Calculated properties

formula & space group & method & remark & result \\
\hline
tin bismuth selenide (Sn3Bi2Se6) & P-31m & PET-OMAD-S (machine-learned potential) & - & mean atomic volume 28.5 A^3/atom \\
scandium gallium fluoride (ScGaF6) & Fm-3m & HSE06 hybrid DFT & - & calculated VBM–CBM gap 9.22 eV \\
InSb3Se3Te3 & Pm & BEEF-vdW & doubtful: the gap is so narrow that the bands may be inverted & harmonic average of the effective mass of holes over crystal directions 0.341 m₀ \\
Nb-Ru-Rh-Cu compound NbRuRhCu & Pmmm & TM & - & E_f -0.23 eV per atom \\